Calculated properties

When the H₃O⁺-promoted hydrolysis of the Si–N bond of the Si3N4 model cluster SiF₃-N(SiH₃)₂ in water (associative path, 1 extra explicit water, 1 M etchant) is calculated with ωB97M-V/C-PCM//B3LYP-D4 (remark: this method missed its lab check; with so few waters the separated reactants lie too high, so the etchant seems too reactive), the relative Gibbs energy of the pre-reactive complex (25 °C, separated reactants as zero) is 42.9 kJ mol⁻¹, the G(TS1) − G(separated reactants) for Si–O formation at 25 °C is 101.6 kJ mol⁻¹, the ΔG(INT1, adduct) at 25 °C relative to separated reactants is 87.5 kJ mol⁻¹, the Gibbs free energy of the second transition state (H transfer) relative to the separated reactants at 25 °C is 93.5 kJ mol⁻¹, the free energy of intermediate 2 (an adduct) with respect to the isolated reactants at 25 °C is 31.1 kJ mol⁻¹ and the ΔG(isolated reactants → TS3) at 25 °C with Si-N bond breaking and H transfer in TS3 is 58.6 kJ mol⁻¹.
We ran r2SCAN-D4/SMD//B3LYP-D4 on HF-mediated Mo–O bond scission in the MoO₃ model cluster MoO₂(OH)-OMoO₂OH in water (microsolvated by 4 extra waters, 1 mol/L etchant, metal binds the entering ligand first) (remark: this method missed its lab check; includes the metal's uptake of water; the metal may hold too few waters; forms with a further bridge, which can be much lower, were left out) and found that its relative Gibbs energy of the pre-reactive complex (25 °C, separated reactants as zero) is 0.2 kJ mol⁻¹, its free energy of TS1 (Mo–F formation with H transfer) relative to the isolated reactants at 25 °C is 5.3 kJ mol⁻¹, its ΔG(INT) relative to isolated reactants (bond unbroken, new metal-bound group other than H₂O, T = 25 °C) is -35.5 kJ mol⁻¹, its relative Gibbs energy of TS2 (Mo-O cleavage and H transfer, 25 °C, separated reactants = 0) is 5.1 kJ mol⁻¹ and its free energy of the product complex with respect to the isolated reactants at 25 °C is -6.2 kJ mol⁻¹.
We ran r2SCAN-D4/SMD//B3LYP-D4 on the aqueous cleavage of the Si-Si bond of SiH(SiH3)F-SiH3 (a cluster model of silicon) by OH⁻ with N(CH3)4⁺ (3 further explicit waters, etchant at 1 mol/L, its parts already together, associative path) (remark: this method missed its lab check) and found that its relative Gibbs energy of the pre-reactive complex (25 °C, separated reactants as zero) is 30.4 kJ mol⁻¹, its Gibbs free energy of the intermediate (adduct) relative to the separated reactants at 25 °C is -20.1 kJ mol⁻¹, its G(TS2) − G(separated reactants) for Si–Si cleavage with H transfer at 25 °C is 13.0 kJ mol⁻¹ and its free energy of the product complex with respect to the isolated reactants at 25 °C is -110.2 kJ mol⁻¹.
We ran ωB97M-V/SMD//B3LYP-D4 on the etch reaction of Si(SiH₃)₂F-SiH₃ with NH₄⁺/F⁻ (silicon cluster model, Si-Si bond breaking, aqueous) (with 3 extra water molecules treated explicitly, 1 mol L⁻¹ preassembled etchant, via an associative pathway) (remark: this method missed its lab check) and found that its relative Gibbs energy of the pre-reactive complex (25 °C, separated reactants as zero) is 2.4 kJ mol⁻¹, its G(TS1) − G(separated reactants) for Si–F formation at 25 °C is 48.7 kJ mol⁻¹, its ΔG(INT1, adduct) at 25 °C relative to separated reactants is 3.1 kJ mol⁻¹, its ΔG of the second intermediate vs. separated reactants (bond broken, new group bound to the center, 25 °C) is 67.3 kJ mol⁻¹, its third transition-state free energy at 25 °C for silicon–oxygen bond formation with hydrogen transfer, referenced to infinitely separated reactants is 75.4 kJ mol⁻¹ and its free energy of the product complex with respect to the isolated reactants at 25 °C is -87.4 kJ mol⁻¹.
When the aqueous cleavage of the P-O bond of PO(OH)2-OSi(OH)3 (a cluster model of phosphosilicate glass) by HF (3 further explicit waters, etchant at 1 mol/L, associative path) is calculated with ωB97M-V/SMD//B3LYP-D4 (remark: this method missed its lab check), the relative Gibbs energy of the pre-reactive complex (25 °C, separated reactants as zero) is -14.7 kJ mol⁻¹.
When Ti-O bond breaking by aqueous H₂O₂ in the TiF₃-OSi(OH)₃ cluster model of Ti silicate without splitting the etchant's O-O bond (microsolvated by 3 extra waters, 1 mol/L etchant, metal binds the entering ligand first) is calculated with LC-ωPBE-D3(BJ)/SMD//B3LYP-D4 (remark: this method missed its lab check; includes the metal's uptake of water; the metal may hold too few waters; forms with a further bridge, which can be much lower, were left out), the relative Gibbs energy of the pre-reactive complex (25 °C, separated reactants as zero) is -25.8 kJ mol⁻¹, the G(TS1) − G(separated reactants) for Ti–O formation at 25 °C is 2.3 kJ mol⁻¹, the free energy of intermediate 1 (bond not yet cleaved, new ligand other than water bound to the metal) at 25 °C with respect to the separated reactants is -20.4 kJ mol⁻¹, the ΔG(IM2) relative to isolated reactants (bond unbroken, new metal-bound group other than H₂O, T = 25 °C) is 3.9 kJ mol⁻¹, the Gibbs energy ΔG at 25 °C of the third intermediate referenced to the separated reactants (uncleaved bond, new ligand other than water at the metal centre) is -18.2 kJ mol⁻¹ and the ΔG(I4) relative to reactants at infinite separation, bond intact, new group other than water on the metal, 25 °C is -5.7 kJ mol⁻¹.